DFT results

r2SCAN+rVV10 predicts that TlPuCl5 (space group C2/c) has a me* (2° from [001]) of 11 m_0 and a conduction-band effective mass along b of 36 m_0.

r2SCAN+U gives V2(SO4)3 (space group C2/c) a magnetic ordering (Curie) temperature of 12 K, a mean-field critical temperature of 17 K, a Curie–Weiss temperature of 17 K, an energy span of the magnon dispersion of 7.6 meV, a spin-wave stiffness of 15 meV Å² and an exchange stiffness parameter of 0.12 pJ/m.

r2SCAN gives BaSrGa2Al2 (space group P4mm) an unscreened Drude plasma energy of 2.60 eV, a smallest principal Drude plasma energy ħω_p of 0.93 eV, an energy of the lowest-lying plasmon of 11.33 eV, an absorptance averaged over the solar spectrum in the opaque limit of 46 %, a luminous transmittance T_lum for a 10 nm thin film of 16 % and a hyperbolic bandwidth of 0.24 eV.

r2SCAN predicts that FePt2 (space group No. 139) has an intensity reflection coefficient at 450 nm of 61 %, an intensity reflection coefficient at 550 nm of 67 %, an intensity reflection coefficient at 633 nm of 70 % and an intensity reflection coefficient at 650 nm of 71 %.

r2SCAN+rVV10 gives Sr6As2NS (space group No. 14) a nearest-neighbour bond length d(Sr–N) of 2.57 Å, a nearest-neighbour bond length d(Sr–S) of 2.90 Å and a nearest-neighbour bond length d(Sr–As) of 3.13 Å.

r2SCAN gives Mg3PdIn (space group No. 12) a stiffness coefficient c44 of 40.5 GPa, a stiffness coefficient c55 of 41.6 GPa, a stiffness coefficient c66 of 33.6 GPa, a stiffness coefficient c15 of -0.6 GPa, a stiffness coefficient c25 of 0.6 GPa and a stiffness coefficient c35 of 7.4 GPa.

r2SCAN gives CsAg2AsO4 (space group No. 121) a formation energy per atom of -1.12 eV/atom.

r2SCAN+U shifted to the HSE06 gap gives Na2MnSiO4(CO3) (space group No. 11) an absorption threshold for vertical transitions at α = 1 μm⁻¹ of 3.44 eV, a calculated absorption onset relative to the band gap of 0.02 eV, an absorption threshold for vertical transitions at α = 10 μm⁻¹ of 3.78 eV, an absorption coefficient at 589 nm from direct transitions of 0.00 per μm and an ideal solar cell efficiency η (thickness L = 0.5 μm, direct absorption) of 1.3 %.

r2SCAN gives Mg6Ni2Ga (space group No. 71) an intensity reflection coefficient at 450 nm of 69 %, an intensity reflection coefficient at 550 nm of 68 %, an intensity reflection coefficient at 633 nm of 67 % and an intensity reflection coefficient at 650 nm of 67 %.

r2SCAN+rVV10 gives KCeZnSe3 (space group Cmcm) an average Bader charge of K of 0.83 e, an average Bader charge of Ce of 1.80 e, an average Bader charge of Zn of 0.70 e and an average Bader charge of Se of -1.11 e.

r2SCAN predicts that Cs2NaScH6 (space group Fm-3m) has a number of electrons in occupied 5p states per Cs atom of 6.0, a barycentre of the filled part of the Cs 5p band referenced to the valence band edge Ev of -6.94 eV, a number of electrons in occupied 3d states per Sc atom of 1.4, a barycentre of the filled part of the Sc 3d band referenced to the valence band edge Ev of -0.83 eV, a number of electrons in occupied 1s states per H atom of 1.5 and a barycentre of the filled part of the H 1s band referenced to the valence band edge Ev of -0.67 eV.

r2SCAN gives Zr2Ag3In3 (space group No. 47) an average Bader charge of Zr of 1.35 e, an average Bader charge of Ag of -0.56 e and an average Bader charge of In of -0.34 e.